Simulation summary

Task: estimate the transition-state theory on RPBE//r2SCAN+rVV10 result for the etch step (*Si)2(*SiH)SiH + CF2(g) → (*Si)2SiH-CF2-*SiH (CF2 inserting into the Si-Si dimer bond) on Si(100)-(2×1), with one H on each dimer atom (1.18 nm² cell) (remark: r2SCAN+rVV10 missed its lab check on barriers).
Answer: log10 of the rate of crossing the barrier in s⁻¹ (from the gas at 1 Torr, per free site, 25 °C) -11.9, log10 of the rate of crossing the barrier in s⁻¹ (from the gas at 1 Torr, per free site, 250 °C) -6.2 and log10 of the rate of crossing the barrier in s⁻¹ (from the gas at 1 Torr, per free site, 600 °C) -3.0

Task: estimate the r2SCAN+rVV10 on rev-vdW-DF2 geometries result for an ordered monolayer of the phosphonic acid C12H24F3O3P (R-PO(OH)2 → RPO3H* + ½ H2, R = 12,12,12-trifluorododecyl) on (0001) face of bare ruthenium (remark: this kind of calculation missed its lab check).
Answer: packing density with the lowest energy per molecule (out of 3.17, 3.97 and 4.54) 4.54 molecules/nm²

Task: estimate the ωB97X-D3(BJ) result for gaseous MeOH (name: methanol).
Answer: Hirshfeld charge on the CH3 group 0.08 e and Hirshfeld charge on the OH group -0.08 e

Q: What does transition-state theory on HSE06-D3(BJ)//r2SCAN+rVV10 give for the reaction O-H* + Ru(EtCp)2 → O-Ru(EtCp)* + EtCpH (Ru(EtCp)2 = bis(ethylcyclopentadienyl)ruthenium) at a full inhibitor layer of dichlorodimethylsilane (bound by SiMe2Cl2 + H* → SiC2H6Cl* + HCl; 2.8 per nm²), less one molecule per cell, on amorphous SiO2 with 4.1 OH per 100 Å² of surface (in-plane cell area 1.45 nm², pressure of the gas 10 Pa) (remark: not checked against measurements; one patch of a glass that a learned potential made; the slab has a lower form; with estimated vibrations)?
A: The Arrhenius activation energy of the reaction from the adsorbed state (250 °C) is 2.80 eV, the log10 of the rate constant of the reaction from the adsorbed state in s⁻¹ (250 °C) is -15.9, the log10 of the reverse rate constant in s⁻¹ (250 °C) is 7.1, the Arrhenius activation energy of desorption of the gaseous product (250 °C) is 0.50 eV, the log10 of the rate constant of desorption of the gaseous product in s⁻¹ (250 °C) is 12.9 and the log10 of the reaction probability per collision (250 °C) is -26.2.

Q: What does optB88-vdW on rev-vdW-DF2 geometries give for an ordered monolayer of the carboxylic acid C5H10O2 (R-COOH → RCOO* + ½ H2, R = butyl) on (110) face of bare molybdenum (areal density 4.09 nm⁻², 2-molecule supercell) (remark: this kind of calculation missed its lab check; such changes were mostly too negative; noisy by about 0.05 eV; a carboxylate has bent over, and binds through its carbon too)?
A: The change in work function on coating is -0.74 eV.

Task: estimate the HSE06//r2SCAN+rVV10 result for β-Si3N4(0001) terminated by 6.0 NH2 and 6.0 NH per nm², after substitution of 0.7 NH2 per nm² by F (1.50 nm² surface cell).
Answer: highest occupied level of the slab's upper half (relative to vacuum) -5.17 eV and lowest unoccupied level of the slab's upper half (relative to vacuum) -0.65 eV

Task: estimate the DFT-r2SCAN result for an In atom (with a share of the trapped electrons; neighbours O at 2.11, 2.26, 2.28 and 2.52 Å; nearest metal Ga at 2.64 Å; 2.87 Å from the defect) at interstitial H (charge -1; as a hydroxyl; nearest metals Ga at 2.4 Å, Ga at 2.4 Å, In at 2.6 Å, In at 2.7 Å and In at 2.9 Å) in amorphous phase of InGaZnO4 (3 K/ps quench) (remark: a learned potential made the glass; metals trap two of the electrons, and in HSE06 such forms are almost never as stable as charge +1).
Answer: gain of s electrons in the atom's sphere (relative to the same atom without the defect) 0.20

Q: What does scalar-relativistic r2SCAN give for an isolated neutral Mg–Sr atom pair (lowest electronic state found, unrestricted calculation)?
A: The expectation value of S² (1.8 Å apart) is 2.05, the expectation value of S² (2 Å apart) is 2.07, the expectation value of S² (2.2 Å apart) is 2.08, the expectation value of S² (2.4 Å apart) is 2.02, the expectation value of S² (2.6 Å apart) is 2.03 and the expectation value of S² (2.8 Å apart) is 2.03.